compound & symmetry & case & functional & remark & defect formation energy [eV] \\
\hline
ordered Ge0.25Si0.75O2 & #5 & neutral Si vacancy (V_Si) (site 2 of 2), 24-atom host supercell, chemical potentials taken from the elemental phases & PBE+D3 & doubtful: it includes the strain energy of another functional's geometry & 14.67 \\
Hf3S5Se & #156 & neutral native Se interstitial (Se_i), 36-atom host supercell, chemical potentials taken from the elemental phases & r²SCAN+D3(BJ) & doubtful: the cell, or its vacuum, may be too small for this result & 2.02 \\
Nb2Cr2CN & #11 & neutral interstitial H (H_i), 24-atom host supercell, chemical potentials taken from the elemental phases & BLYP & doubtful: it includes the strain energy of another functional's geometry & 0.51 \\
AgCuAl2 & #47 & neutral Al vacancy (V_Al), 32-atom host supercell, chemical potentials taken from the elemental phases & PBE+D3(BJ) & doubtful: it includes the strain energy of another functional's geometry & 0.42 \\
ZrSSe & #156 & neutral Se vacancy (V_Se), 27-atom host supercell, chemical potentials taken from the elemental phases & DFT-LDA & doubtful: it includes the strain energy of another functional's geometry & 2.92 \\
PbSiGe2 & #1 & neutral interstitial H (H_i), 32-atom host supercell, chemical potentials taken from the elemental phases & r2SCAN meta-GGA & - & 1.19 \\
ordered PtNiGe0.5Si1.5 & #6 & neutral Pt vacancy (V_Pt) (site 2 of 2), 32-atom host supercell, chemical potentials taken from the elemental phases & r2SCAN meta-GGA & doubtful: it includes the strain energy of another functional's geometry & 1.97 \\
InGaAlP3 & #156 & neutral Ga-on-P antisite defect (Ga_P) (next to 1 Al and 3 Ga), 24-atom host supercell, chemical potentials taken from the elemental phases & PET-OMAD-S (machine-learned potential) & - & 2.49 \\
ordered W0.25Mo0.75Se2 & #187 & neutral Se vacancy (V_Se) (site 3 of 4), 36-atom host supercell, chemical potentials taken from the elemental phases & PET-OMat-S+D3(BJ) (machine-learned potential) & - & 3.26 \\
YTiGe & #129 & neutral interstitial H (H_i), 24-atom host supercell, chemical potentials taken from the elemental phases & DFT (PBE) & doubtful: it includes the strain energy of another functional's geometry & -0.74 \\
TiNbCN & #160 & neutral C-on-N antisite defect (C_N), 28-atom host supercell, chemical potentials taken from the elemental phases & PET-MAD-S 1.6 (machine-learned potential) & - & 1.49 \\
ordered GaAs0.5P0.5 & #115 & neutral Ga vacancy (V_Ga) (next to 4 P), 32-atom host supercell, chemical potentials taken from the elemental phases & PET-OMat-S (machine-learned potential) & - & 3.92 \\
AlBP2 & #160 & neutral B vacancy (V_B), 28-atom host supercell, chemical potentials taken from the elemental phases & DFT (PBEsol) & - & 0.77 \\
NiAl5 & Cmmm & neutral Al-on-Ni antisite, 36-atom cell, Al-rich & DFT (PBE) & doubtful & 0.06 \\
ordered Ga0.5Al0.5N & #8 & neutral Ga vacancy (V_Ga) (site 2 of 3), 24-atom host supercell, chemical potentials taken from the elemental phases & DFT (PBEsol) & - & 7.67 \\
NbSSe & - & neutral Se-on-Nb antisite defect (Se_Nb) in a sheet, 36-atom host supercell, chemical potentials taken from the elemental phases & DFT (PBEsol) & - & 3.88 \\
KAuF4 & #140 & neutral native F interstitial (F_i), 24-atom host supercell, chemical potentials taken from the elemental phases & DFT (PBE) & - & 0.36 \\
NbSnS4 & P2/m & neutral Sn interstitial, 24-atom cell, from the pure elements & PBE+D3(BJ) & - & -0.14 \\
Cd2HgS2Se & #156 & neutral Hg-on-Cd antisite defect (Hg_Cd) (next to 1 S and 3 Se), 24-atom host supercell, chemical potentials taken from the elemental phases & DFT (PBE) & - & 0.85 \\
Cu3SbSe4 & I-42m & neutral Cu-on-Sb antisite, 32-atom cell, from the pure elements & r2SCAN meta-GGA & - & 0.37 \\
2H-SnS2 & P-3m1 & neutral S interstitial, under +1% of biaxial strain in the (0001) plane, 27-atom cell, Sn-rich & DFT-LDA & - & 2.06 \\
ordered Si0.5Ge0.5 & #26 & neutral Si vacancy (V_Si) (next to 3 Ge and 1 Si), supercell size: 24 atoms, chemical potential limit: Ge-rich & SevenNet-l3i5 (machine-learned potential) & - & 1.98 \\
NbMoN2 & #156 & neutral N vacancy (V_N) (site 1 of 4), 32-atom host supercell, chemical potentials taken from the elemental phases & DFT (PBE) & - & 1.56 \\
WSSe & #187 & neutral S vacancy (V_S) (site 1 of 2), 48-atom host supercell, chemical potentials taken from the elemental phases & PBE+D3(BJ) & - & 3.69 \\